Computed values

B3LYP predicts that c-In₂O₃ has a computed minimum direct band gap of 2.74 eV. Measurements on In2O3 (Ia-3) find an optical gap of 3.75 eV (cubic bixbyite).